{"compound": "melt-quenched amorphous InGaZnO₄ (quench rate 270 K/ps)", "system": "Zn atom (with a share of the trapped electrons; neighbours O at 2.13, 2.15, 2.17 and 2.18 Å; nearest metal In at 2.64 Å; 2.59 Å from the defect) at interstitial H (charge -1; as a hydroxyl; nearest metals Ga at 2.5 Å, Ga at 2.6 Å, Zn at 2.6 Å, Ga at 2.8 Å and Zn at 2.9 Å)", "method": "r2SCAN ΔSCF", "remark": "not checked against measurements; a learned potential made the glass; it may ionize in a larger cell; metals trap two of the electrons, and in HSE06 such forms are almost never as stable as charge +1; without the cell's charged background, about 0.2 eV higher per unit of positive charge", "Zn 2p chemical shift in binding energy, referenced to the average of all Zn sites in the defect-free film [eV]": 0.20}